DFT results

Task: estimate the r2SCAN + dilute-defect thermodynamics result for a vacant silicon site (Vac_Si) in RhSi (#62) (remark: not checked against measurements).
Answer: low-temperature effective formation energy at exact stoichiometry 2.15 eV

Q: What does RPBE + dilute-defect thermodynamics give for a vacant silicon site (Va_Si) in VSi2 (#180) (remark: not checked against measurements)?
A: The low-temperature effective formation energy at exact stoichiometry is 1.98 eV.

Q: What does RPBE + dilute-defect thermodynamics give for antisite gold on the aluminum sublattice (Au_Al) in AuAl (#11) (2e Al sublattice, 1st-neighbour Au at 2.59 Å, β = 92°) (remark: not checked against measurements)?
A: The low-temperature effective formation energy at exact stoichiometry is 1.03 eV.

Task: estimate the r2SCAN + dilute-defect thermodynamics result for antisite aluminum on the scandium sublattice (Al_Sc) in Al2Sc (#227) (remark: not checked against measurements).
Answer: low-temperature effective formation energy at exact stoichiometry 1.59 eV

Q: What does RPBE + dilute-defect thermodynamics give for antisite osmium on the aluminum sublattice (Os_Al) in Os2Al3 (#139) (Wyckoff position 4e (Al)) (remark: not checked against measurements; it's magnetic in only some functionals)?
A: The low-temperature effective formation energy at exact stoichiometry is 1.86 eV.

Task: estimate the PBEsol + dilute-defect thermodynamics result for a vacant tantalum site (Vac_Ta) in TaSi2 (#180) (remark: not checked against measurements).
Answer: low-temperature effective formation energy at exact stoichiometry 2.05 eV

Task: estimate the PBEsol + dilute-defect thermodynamics result for antisite aluminum on the hafnium sublattice (Al_Hf) in HfAl (#63) (remark: not checked against measurements).
Answer: low-temperature effective formation energy at exact stoichiometry 1.16 eV

Task: estimate the r2SCAN + dilute-defect thermodynamics result for a vacant silicon site (Vac_Si) in Pd2Si (#189) (Si site, Wyckoff 2c) (remark: not checked against measurements; the crystal distorts easily, so it may depend on the cell; a host atom left its site as it relaxed; may depend on the cell's size).
Answer: low-temperature effective formation energy at exact stoichiometry 1.28 eV

Task: estimate the PBEsol + dilute-defect thermodynamics result for a lanthanum interstitial (La_i) in Al2La (#227) (displacing one Al atom from its lattice site) (remark: not checked against measurements).
Answer: low-temperature effective formation energy at exact stoichiometry 4.55 eV

Q: What does r2SCAN + dilute-defect thermodynamics give for a vacant silicon site (Vac_Si) in CoSi (#198) (remark: not checked against measurements; it's magnetic in only some functionals)?
A: The low-temperature effective formation energy at exact stoichiometry is 1.40 eV.

Q: What does r2SCAN + dilute-defect thermodynamics give for a vacant aluminum site (Vac_Al) in RuAl (#221) (remark: not checked against measurements; it's magnetic in only some functionals)?
A: The low-temperature effective formation energy at exact stoichiometry is 3.31 eV.

Task: estimate the RPBE + dilute-defect thermodynamics result for a vacant aluminum site (Va_Al) in Al3V (#139) (Al 4d site, D0_22 structure) (remark: not checked against measurements).
Answer: low-temperature effective formation energy at exact stoichiometry 1.76 eV

Q: What does r2SCAN + dilute-defect thermodynamics give for antisite silicon on the titanium sublattice (Si_Ti) in Ti5Si3 (#193) (crystallographic position 6g, occupied by Ti in the ideal crystal) (remark: not checked against measurements)?
A: The low-temperature effective formation energy at exact stoichiometry is 4.33 eV.

Q: What does r2SCAN + dilute-defect thermodynamics give for a vacant tungsten site (Vac_W) in W5Si3 (#140) (the 16k W site) (remark: not checked against measurements)?
A: The low-temperature effective formation energy at exact stoichiometry is 1.29 eV.

Q: What does RPBE + dilute-defect thermodynamics give for a vacant aluminum site (Vac_Al) in Al3Ni (#62) (Al site, Wyckoff 4c) (remark: not checked against measurements)?
A: The low-temperature effective formation energy at exact stoichiometry is 1.35 eV.

Task: estimate the r2SCAN + dilute-defect thermodynamics result for antisite nickel on the aluminum sublattice (Ni_Al) in NiAl (#221) (remark: not checked against measurements).
Answer: low-temperature effective formation energy at exact stoichiometry 0.68 eV